DFT results

With HSE06, we obtain for Ag2AlFeCl6I2 in P1 (spins ferromagnetic) a maximum spin magnetic moment on a single atom of 3.959 μ_B.
With AM05, we obtain for Fe2 Ni1 in #71 a D(E) averaged from about 0.2 eV below to about 0.2 eV above E_F of 0.832 states/eV per atom, a Fermi velocity averaged over the Fermi surface of 3.068 10⁵ m/s, a spin polarisation near the Fermi level of -57.35 % and a maximum spin magnetic moment on a single atom of 2.528 μ_B.
With PET-OMAD-S (machine-learned potential), we obtain for rock-salt LuBi in #225 (-1.5% uniaxial strain along [001]) a cell volume per atom of 29.6 Å^3/atom.
With PET-OMAD-S (machine-learned potential), we obtain for Ba1 Ge2 Rh3 in #191 an elastic stiffness constant C44 of 74.69 GPa, a VRH Poisson's ratio of 0.285, a speed of sound (longitudinal, polycrystalline) of 4.921 km/s, a transverse wave speed c_T in a polycrystalline solid of 2.699 km/s and an elastic Debye temperature θ_D of 342.6 K.
With HSE06, we obtain for Mo1 N1 in #62 (remark: doubtful: it includes the strain energy of another functional's geometry) an E − E(P63/mmc) of -22.51 meV/atom.
With mBEEF, we obtain for As4 Be1 Mg1 Si2 in #82 (-3% biaxial strain in the (001) plane) a calculated smallest direct gap of 1.703 eV.
Calculations on Ag3 In1 Sn2 in #191 with LDA (remark: doubtful: it includes the strain energy of another functional's geometry) yield a formation energy from the elements of 0.05 eV atom⁻¹.
With PBEsol, we obtain for ordered AgAl0.25Ga0.75S2 in #5 a formation energy from the elements of -0.58 eV atom⁻¹.
With PBEsol, we obtain for CuAl2O4 spinel (+1% uniaxial strain along [001], other dimensions held) a net magnetization of 0.14 μ_B/atom.
With r²SCAN, we obtain for V3Ru2 in P4/mmm (+1% biaxial strain in the (110) plane) a cell volume per atom of 13.4 Å^3/atom.
Calculations on Ir8Ni in I4/mmm with SCAN yield a cell volume per atom of 13.3 Å^3/atom.
Calculations on Ce2Se2BrCl in P-4m2 (+2% uniaxial strain along [001]) with OFR2 yield a cell volume per atom of 25.0 Å^3/atom.
With PBEsol, we obtain for Mo1 O6 Sr2 Ti1 in #225 a VRH Poisson's ratio of 0.272, a speed of sound (longitudinal, polycrystalline) of 7.587 km/s, a transverse wave speed c_T in a polycrystalline solid of 4.245 km/s and an elastic Debye temperature θ_D of 613.5 K.
With PET-OMat-S (machine-learned potential), we obtain for ordered Ba2Sn0.75Ge0.25P2 in #1 (-0.8% biaxial strain in the (001) plane) a strain energy of 0.837 meV/atom and a mean in-plane stress (negative in compression) of -0.537 GPa.
Calculations on SnPt2STe4Se in Cm (+3% shear strain between [001] and [010]) with r²SCAN+D3(BJ) yield a D(E) averaged from about 0.2 eV below to about 0.2 eV above E_F of 0.157 states/eV per atom, a strain energy of 0.800 meV/atom and a shear stress τ of 0.330 GPa.
Calculations on Al2 Bi3 O9 Sc1 in #12 with HSE06 yield a calculated band gap E_g of 2.68 eV.